Calculated properties

Calculations on Ag2Na3H5 (C2/m, no. 12) with r2SCAN (remark: doubtful: two programs disagree under PBEsol) yield a cell length a of 10.97 Å and a c lattice constant of 9.801 Å.